Computed values

DFT (r2SCAN) predicts that substitutional K on the W site in amorphous W36Si14N50 (mean value over the sites sampled) (remark: a learned potential made the glass) has a q_Bader(K) of 0.69 e, a QTAIM atomic volume of K of 13.8 Å³, an atomic magnetic moment of K of 0 Bohr magnetons and a shortest interatomic distance from K of 2.41 Å.